Simulation summary

At the r2SCAN on r2SCAN+rVV10 geometries level, a surface Ga atom (bonded to 3 N, and to C of the adsorbate; 0.1 Å above the adsorbate-free surface's top heavy atom) beside intact adsorbed AlMe3 on pristine GaN(10-10) (adsorption density 1.01 nm⁻²) (remark: partly dissociated, with a bond stretched by over 18%; at best metastable, as a reacted form is lower) shows a ground-state Bader charge of Ga of 1.54 e and a Ga Bader charge (core-hole state, incl. hole charge) of 1.84 e.

At the r2SCAN on r2SCAN+rVV10 geometries level, a surface Ga atom (bonded to 5 O, and to F of the adsorbate; 1.9 Å below the adsorbate-free surface's top heavy atom; Ga-O 1.88 to 2.07 Å, Ga-adsorbate F 2.14 Å) beside intact adsorbed MoF6 on OH-terminated β-Ga$_2$O$_3$(010) with 5.8 terminal and 5.8 bridging hydroxyls per nm² (adsorption density 0.73 nm⁻²) (remark: at best metastable, as a reacted form is lower; a bond of the surface opens) shows a ground-state Bader charge of Ga of 2.00 e and a Ga Bader charge (core-hole state, incl. hole charge) of 2.43 e.